formula & space group & case & theory & remark & result \\
\hline
Si (silicon) & - & Zn–Cr complex (Zn$_{\mathrm{Si}}$–Cr$_{\mathrm{i}}$), charge +1, spin 3/2, about C3v symmetry, nucleus: Si with 4 Si at 2.35 to 2.36 Å, 4.7 Å from the atom with the most spin, mean of 3 alike & DD-PBE0 on HSE06 geometries & may be spin-contaminated & net spin within the atom's Voronoi cell 0.003 electrons \\
GaP (gallium phosphide) & - & S–S complex (SP–SP), charge +1, spin 1/2, about C2v symmetry, nucleus: P with 4 Ga at 2.32 to 2.36 Å, 6.0 Å from the atom with the most spin, mean of 2 alike & DD-PBE0 on HSE06 geometries & this charge is never the stable one & net spin within the atom's Voronoi cell 0.017 electrons \\
monoclinic HfO2 & P21/c & Ir on Hf's site, charge +2, spin 3/2, about C1 symmetry, nucleus: Hf with 7 O at 2.02 to 2.40 Å, 3.39 Å from the atom with the most spin & hybrid DFT (HSE06) & the ground state is unsure & net spin within the atom's Voronoi cell 0.003 electrons; p contribution to the site's PAW-sphere spin magnetisation 0.001 electrons; d-orbital spin population in the atom's PAW sphere 0.001 electrons \\
GaAs (gallium arsenide) & - & Si–vacancy complex (SiAs–VAs), charge -1, spin 1/2, about C1 symmetry, nucleus: Ga with 4 As at 2.44 to 2.46 Å, 4.12 Å from the atom with the most spin & r2SCAN on HSE06 geometries & this charge is never the stable one & net spin within the atom's Voronoi cell 0.027 electrons \\
C & Fd-3m & Mg on C's site next to Sn on C's site, charge +2, spin 1, about C3v symmetry, nucleus: C with 4 C at 1.51 to 1.56 Å, 1.51 Å from the atom with the most spin, mean of 6 alike & r2SCAN on HSE06 geometries & probably depends on the cell's size & net spin within the atom's Voronoi cell 0.011 electrons \\
tetragonal STO & I4/mcm & Ti-site Ru (RuTi), charge -1, spin 1/2, about C4h symmetry, nucleus: Ti with 6 O at 1.90 to 1.99 Å, 3.88 Å from the atom with the most spin, mean of 4 alike & DD-PBE0 on HSE06 geometries & some of the distortion may be the host's own & net spin within the atom's Voronoi cell 0.004 electrons \\
corundum (aluminum oxide) & - & Al-site Re (ReAl), charge +1, spin 3/2, about C3 symmetry, nucleus: Al with 6 O at 1.85 to 1.98 Å, 3.53 Å from the atom with the most spin, mean of 3 alike & r2SCAN on HSE06 geometries & - & net spin within the atom's Voronoi cell 0.004 electrons \\
hexagonal lanthana & P$\bar{3}$m1 & La-site Co (CoLa), charge +3, spin 5/2, about Cs symmetry, nucleus: La with 7 O at 2.34 to 2.72 Å, 3.99 Å from the atom with the most spin, mean of 2 alike & hybrid DFT (HSE06) & a lower, rearranged state exists & net spin within the atom's Voronoi cell 0.004 electrons; p contribution to the site's PAW-sphere spin magnetisation 0.002 electrons; d-orbital spin population in the atom's PAW sphere 0.001 electrons \\
HfZrO4 & Pc & Al on Hf's site next to N on O's site, polar orthorhombic phase, Hf and Zr in alternate (001) planes, charge +1, spin 1/2, on the O site with 2 Hf and 1 Zr at a mean 2.11 Å, about C1 symmetry, nucleus: Hf with 7 O at 2.08 to 2.29 Å, 3.13 Å from the atom with the most spin & PBEsol on HSE06 geometries & - & net spin within the atom's Voronoi cell 0.010 electrons \\
GaN (gallium nitride) & - & Ga-site Os (OsGa), charge 0, spin 1/2, about Cs symmetry, nucleus: Os with 4 N at 1.98 to 2.07 Å, part of the defect and with the most spin & DD-PBE0 on HSE06 geometries & - & net spin within the atom's Voronoi cell 0.617 electrons \\
4H-silicon carbide & - & Mg–Mg complex (MgSi–MgSi), 4H polytype, charge +1, spin 5/2, on the hexagonal site of Si and the quasi-cubic site of Si, about Cs symmetry, nucleus: Si with 4 C at 1.84 to 1.88 Å, 3.89 Å from the atom with the most spin, mean of 2 alike & DD-PBE0 on HSE06 geometries & - & net spin within the atom's Voronoi cell 0.011 electrons \\
rutile tin dioxide & - & Sn-site Bi (BiSn), charge 0, spin 1/2, about D2h symmetry, nucleus: Sn with 6 O at 2.06 to 2.07 Å, 4.75 Å from the atom with the most spin, mean of 4 alike & hybrid DFT (HSE06) & - & net spin within the atom's Voronoi cell 0.001 electrons; site-projected net spin of s character (PAW sphere) 0.001 electrons \\